Simulation summary

compound, case, functional, remark, O 1s core-level shift (CLS) averaged over 15 sites and referenced to the mean O binding energy in the defect-free film [eV], "shift in O 1s core-electron binding energy (ΔCEBE) from the O average of the film without defects, minimum of 15 sites [eV]", "highest O 1s core-level shift among 15 sites, relative to the mean O 1s binding energy of the defect-free film [eV]", dispersion (1 s.d.) of oxygen 1s core-level shifts among 15 sites [eV]
amorphous InGaZnO4, O atom (of those within 4 Å) whose 1s level changes most at an O vacancy holding two H (charge 0), LAK ΔSCF on r²SCAN geometries, not checked against measurements; a learned potential made the glass; some sites aren't minima in HSE06; some sites include a lasting rearrangement of the glass, -0.14, -0.81, 1.22, 0.57